PET-OMat-S (machine-learned potential) run on Cd3WN4 (space group Pmn21, orthorhombic) finished: E_f = 0.0 eV/atom
r2SCAN+D3(BJ) run on TiBr3Cl (space group C2) finished: E_f = -1.6 eV/atom
GGA-PBE run on Li2CdGeO4 (space group C2221, orthorhombic) finished: E_f = -1.8 eV/atom
GGA-PBEsol run on NbSiC2 (space group P63mc, hexagonal) finished: E_f = 0.1 eV/atom
GGA-PBE run on delta-Al3Ni2 finished: E_f = -0.6 eV/atom [lab value: formation enthalpy -282.4 kJ/mol, or -0.5854 eV/atom (hexagonal, 298 K)]
r²SCAN run on CeB6 (space group Pm-3m) (remark: doubtful: it includes the strain energy of another functional's geometry) finished: E_f = -0.6 eV/atom [lab value: formation enthalpy -81 kcal/mol (298 K)]
DFT-LDA run on Cd2SnO4 (space group Pbam) finished: E_f = -1.7 eV/atom
PET-OMat-S (machine-learned potential) run on SrLaI4 (space group C2/c, monoclinic) finished: E_f = -1.7 eV/atom
r²SCAN run on AgAsO2 (space group C2, monoclinic) (remark: doubtful: it includes the strain energy of another functional's geometry) finished: E_f = -0.9 eV/atom
GGA-PBEsol run on Ge2SnN4 (space group Pm, monoclinic) (remark: doubtful) finished: E_f = 0.0 eV/atom
SCAN run on PtPdNi2Si4 (space group Pm) (remark: doubtful: it includes the strain energy of another functional's geometry) finished: E_f = -0.6 eV/atom
GGA-PBEsol run on Ta2Cr3NbC6 (space group Pmmm, orthorhombic) finished: E_f = -0.2 eV/atom
DFT-LDA run on Ga8Te3SeS4, sheet (remark: doubtful: it includes the strain energy of another functional's geometry) finished: E_f = -0.5 eV/atom
DFT-LDA run on MoSTe (space group P63mc, hexagonal) (remark: doubtful: it includes the strain energy of another functional's geometry) finished: E_f = -0.7 eV/atom
r²SCAN run on C14 CaMg2 finished: E_f = -0.1 eV/atom [lab value: formation enthalpy -40.2 kJ/mol (Laves phase, 298 K, Sn solution calorimetry)]
rVV10 run on Ge8S2Se3Te3 (space group Pm, monoclinic) finished: E_f = -0.2 eV/atom
MACE-MPA-0 (machine-learned potential) run on NbNO (space group I41md) finished: E_f = -1.7 eV/atom
r²SCAN run on LiNbO3-type magnesium metasilicate finished: E_f = -2.9 eV/atom [lab value: MgSiO3 (enstatite (α1), Pbca): formation enthalpy -1550 kJ/mol (298 K)]
SevenNet-0 (machine-learned potential) run on orthorhombic TaNi3 finished: E_f = -0.4 eV/atom
GGA-PBE run on Pd2Pt4Ge3 (space group Amm2, orthorhombic) (remark: doubtful: it includes the strain energy of another functional's geometry) finished: E_f = -0.4 eV/atom
MACE-MPA-0+D3(BJ) (machine-learned potential) run on HgMgSeTe (space group R3m, rhombohedral) finished: E_f = -0.6 eV/atom
AM05 run on MgGeO3 (space group C2/m) (remark: doubtful: it includes the strain energy of another functional's geometry) finished: E_f = -2.1 eV/atom [lab value: MgGeO3 (phase not stated): formation enthalpy -1208.3 kJ/mol (298 K)]
PET-OMat-S (machine-learned potential) run on Sn2SSe (space group Pmc21, orthorhombic) (remark: doubtful: it includes the strain energy of another functional's geometry) finished: E_f = -0.4 eV/atom
PW91 run on GaAlO3 (space group Cm, monoclinic) finished: E_f = -2.4 eV/atom